Simulation summary

Within r2SCAN, Pt2 Zn1 [Pnma] is found to have a mean Bader basin volume (Pt) of 17.0 Å³ and a mean Bader basin volume (Zn) of 9.9 Å³. Within r²SCAN+rVV10, Cd1 Cl5 K1 Rb2 [Immm] is found to have a mean Bader basin volume (Rb) of 27.9 Å³, a mean Bader basin volume (K) of 25.1 Å³, a mean Bader basin volume (Cd) of 15.1 Å³ and a mean Bader basin volume (Cl) of 34.5 Å³. Within r2SCAN, Mn1 Ti1 [Pm-3m] is found to have a mean Bader basin volume (Ti) of 10.6 Å³ and a mean Bader basin volume (Mn) of 17.2 Å³. Within r²SCAN+rVV10, C5H7N5O2S [P2_1/c] is found to have a mean Bader basin volume (C) of 9.2 Å³, a mean Bader basin volume (H) of 6.5 Å³, a mean Bader basin volume (O) of 18.3 Å³, a mean Bader basin volume (N) of 13.6 Å³ and a mean Bader basin volume (S) of 4.7 Å³. Within r²SCAN+rVV10, Bi7 Nd3 [Immm] is found to have a mean Bader basin volume (Nd) of 22.1 Å³ and a mean Bader basin volume (Bi) of 35.9 Å³. P3 Ta1 [Imm2] was studied in r2SCAN, where its mean Bader basin volume (Ta) equals 12.9 Å³ and its mean Bader basin volume (P) equals 17.0 Å³. Within r²SCAN+rVV10, Br5 Cs1 Tl4 [Immm] is found to have a mean Bader basin volume (Cs) of 38.5 Å³, a mean Bader basin volume (Tl) of 33.8 Å³ and a mean Bader basin volume (Br) of 40.9 Å³. Sc2Zr4In3N3 [C2/c] was studied in r2SCAN, where its mean Bader basin volume (Sc) equals 10.8 Å³, its mean Bader basin volume (Zr) equals 15.1 Å³, its mean Bader basin volume (In) equals 29.0 Å³ and its mean Bader basin volume (N) equals 13.3 Å³.